First-principles data

When the recoil ejection of In from the surface of clean In₀.₅Ga₀.₅As(110) surface (kick 25° from the outward normal at a random open azimuth to the In atom with 3 In-As bonds to the surface, 0.71 Å below the highest atom, 1.46 nm² cell at 0 K, single trajectory after a 6.46 eV recoil) is calculated with r²SCAN molecular dynamics, the restoring force on In at 19.12 fs is 1.79 eV/Å, the restoring force on In at 37.14 fs is 2.15 eV/Å, the restoring force on In at 57.15 fs is 0.87 eV/Å, the restoring force on In at 82.14 fs is 0.76 eV/Å, the restoring force on In at 104.88 fs is 0.86 eV/Å and the restoring force on In at 129.34 fs is 0.82 eV/Å.